Simulation summary

Q: What does DFT (r2SCAN) give for Cr2Rh3Cu in P4/mmm?
A: The energy of formation is -0.09 eV/atom.

Q: What does r2SCAN+U give for V2ZrCeO6 in R3, No. 146?
A: The energy of formation is -3.13 eV/atom.

Q: What does DFT (r2SCAN) give for LaPd4Ge in Cmmm?
A: The energy of formation is -0.79 eV/atom.

Q: What does DFT (r2SCAN) give for Rh6NbZr in P6_3/mmc, No. 194?
A: The energy of formation is -0.65 eV/atom.